Computed values

adsorbate-free Ru(0001) paired with hydroxylated monoclinic-phase ZrO2(-111) bearing 4.5 bridging OH per square nanometre, initial uptake of tricarbonyl(trimethylenemethane)ruthenium after the inhibitor acetic acid (100 Pa; a layer with a one-molecule gap in each cell wherever it stays), precursor at 10 Pa by transition-state theory on rev-vdW-DF2//r2SCAN+rVV10 (no better than guessing on published processes) (remark: this method missed its lab check on sticking probabilities; first steps on ideal surfaces, not a film's selectivity; this approach missed its lab check on selectivity; uptake on Ru(0001) is rough; uptake on ZrO2 may be too low) -> orders of magnitude by which uptake on Ru(0001) is faster than on ZrO2 at 150 °C -6.1, orders of magnitude by which uptake on Ru(0001) is faster than on ZrO2 at 250 °C -5.1, orders of magnitude by which uptake on Ru(0001) is faster than on ZrO2 at 350 °C -4.4